compound, space group, functional, result, lab value
SnZn₂Zr, #123, r2SCAN, "ε″ (interband, 0.5 eV) 15; ε″ (interband, 0.75 eV) 17; ε″ (interband, 1 eV) 14; ε″ (interband, 1.25 eV) 12; ε″ (interband, 1.5 eV) 14; ε″ (interband, 2 eV) 22", -
C₁₅H₁₈N₂O₄S, #2, r2SCAN+rVV10, electron m* at 3° relative to the a axis 3.5 mₑ; electron effective mass along a direction 18° from [001] 24 mₑ; m_e* at 8° from the (010) plane normal 47 mₑ, -
HgKCl₃, #12, r2SCAN+rVV10, E_f -1.42 eV/atom, HgKCl3 (phase not stated): formation enthalpy -671.1 kJ/mol
VNbBa₂O₆, #139, r2SCAN+U, elastic stiffness constant C11 326 GPa; elastic stiffness constant C12 95.0 GPa; elastic stiffness constant C13 93.7 GPa; elastic stiffness constant C33 274 GPa; elastic stiffness constant C44 90.3 GPa; elastic stiffness constant C66 107 GPa, -
CrLiK₂H₆, #164, r2SCAN, hydrogen electric field gradient (V_zz) 0.58 ×10²¹ V/m²; (V_xx − V_yy)/V_zz at the H site 0.26; magnitude of C_Q(H) 0.040 MHz; max. NQR freq. (H) 0.032 MHz, -
Er2S3, Pnma, r2SCAN, "Pugh's ratio B/G 1.85; speed of longitudinal sound waves 4.71 km s⁻¹; shear sound velocity 2.64 km s⁻¹; Debye sound velocity v_D 2.94 km s⁻¹; Θ_D 318 K; κ_L,min 0.73 W/m-K", -
NbCo₃O₈, #9, r2SCAN+U, energy separation to the next valence band of the same spin 0.04 eV, -
Ti2Pd3Cu3, R32, r2SCAN, Bader partial charge averaged over Ti sites 1.49 e; Bader partial charge averaged over Pd sites -0.77 e; Bader partial charge averaged over Cu sites -0.23 e, -